With HISS, we obtain for O-vacancy defect in a-InGaZnO4 cooled at 3 K ps⁻¹ (N = 168 atoms, sample 4) (remark: a learned potential made the glass; not checked against measurements) a long-range migration barrier from the deepest site (charge +2) of 2.14 eV.